We ran HSE06 on O-site Cl paired with Al-site Ga in α-alumina (#167) (charge +2, spin 1/2, about C1 symmetry, nucleus: Al with 6 O at 1.81 to 2.02 Å, 1.86 Å from the atom with the most spin) (remark: the isotropic part lacks core polarization) and found that its principal ²⁷Al hyperfine value (smallest in size) is -25.9 MHz, its principal ²⁷Al hyperfine value (middle in size) is -28.3 MHz and its principal ²⁷Al hyperfine value (largest in size) is -28.5 MHz.

We ran HSE06 on N-site C paired with Al-site Ga in w-aluminum nitride (charge +1, spin 1, about C1 symmetry, nucleus: Al with 3 N at 1.85 to 1.89 Å and 1 C at 1.98 Å, 1.98 Å from the atom with the most spin) (remark: the isotropic part lacks core polarization) and found that its principal ²⁷Al hyperfine value (smallest in size) is -14.4 MHz, its principal ²⁷Al hyperfine value (middle in size) is -21.2 MHz and its principal ²⁷Al hyperfine value (largest in size) is -21.4 MHz.